Computed values

## Ta$_{4}$B$_{27}$ in P$\bar{3}$m1, no. 164, spin-unpolarized
r2SCAN results
mass density: 6.41 g cm⁻³
cohesive energy per atom: 6.63 eV per atom
N(E$_{F}$): 0.125 per eV per atom

## NaBa$_{4}$YIr$_{2}$O$_{12}$ in R$\bar{3}$m, no. 166
r2SCAN results
mass density: 7.10 g cm⁻³
decomposition energy ΔE$_{d}$ (compound minus competing phases): -43 meV per atom
cohesive energy per atom: 5.42 eV per atom

## Mg3Rh2Sb4 in P-3m1
r²SCAN+rVV10 results
mass density: 6.53 g cm⁻³
decomposition energy ΔE$_{d}$ (compound minus competing phases): 229 meV per atom
cohesive energy per atom: 3.45 eV per atom
N(E$_{F}$): 0.37 per eV per atom

## LaTh$_{3}$Fe$_{8}$Ge$_{8}$ in P4/mmm, no. 123
r2SCAN results
mass density: 8.64 g cm⁻³
decomposition energy ΔE$_{d}$ (compound minus competing phases): 8 meV per atom
cohesive energy per atom: 4.94 eV per atom
N(E$_{F}$): 0.32 per eV per atom